Computed values

SmNiB$_4$ [No. 65] | r²SCAN | bulk modulus 190 GPa
CaZn2Ga2Ge2 [P-3m1] | PBEsol | bulk modulus 59 GPa
Ba$_2$YAlO$_5$ [No. 11] | r²SCAN | bulk modulus 84 GPa
Th2AsI2 [R-3m] | LDA | bulk modulus 31 GPa
Ta$_3$Ru$_2$ [No. 129] | r²SCAN | bulk modulus 254 GPa
PaNbO$_5$ [No. 12] | r²SCAN | bulk modulus 154 GPa
KAsP$_2$O$_7$ [No. 2] | r²SCAN | bulk modulus 32 GPa
cadmium titanium oxide [No. 161] | r²SCAN | bulk modulus 150 GPa; vs observed: CdTiO3 (perovskite, Pnma): bulk modulus 212 GPa (isotropic aggregate)
SiSF$_8$ [No. 146] | r2SCAN+rVV10 | bulk modulus 5 GPa
DyYNi$_3$P$_3$O [No. 129] | r²SCAN | bulk modulus 130 GPa
Hf2InP [P63/mmc] | r²SCAN | bulk modulus 115 GPa
Sc$_4$Ti$_2$C$_5$ [No. 12] | r²SCAN | bulk modulus 146 GPa
Cs$_2$MnSnO$_4$ [No. 29] | r2SCAN+U | bulk modulus 48 GPa
ScPtH [No. 123] | PBEsol | bulk modulus 140 GPa
B5As4P [I-4] | r²SCAN | bulk modulus 147 GPa
Tl$_2$AlGe$_4$BO$_{12}$ [No. 82] | r²SCAN | bulk modulus 53 GPa